CaF2-type platinum dialuminide (biaxially strained by +2.4% in the (110) plane) was studied in DFT-PBE, where its density of states within about 0.2 eV of the Fermi level equals 0.404 states/eV per atom, its mean Fermi velocity equals 9.636 10⁵ m/s, its energy relative to the unstrained cell equals 9.146 meV/atom and its mean in-plane stress, positive in tension equals 2.913 GPa.

fluorite-type NbH2 (space group Fm-3m) was studied in DFT-PBE, where its density of states within about 0.2 eV of the Fermi level equals 0.324 states/eV per atom and its mean Fermi velocity equals 5.525 10⁵ m/s.

Within DFT-PBEsol, BLaNNi (space group P4/nmm, #129) is found to have a density of states within about 0.2 eV of the Fermi level of 0.427 states/eV per atom.

hexagonal vanadium diboride was studied in DFT-PBE, where its density of states within about 0.2 eV of the Fermi level equals 0.420 states/eV per atom and its mean Fermi velocity equals 4.777 10⁵ m/s.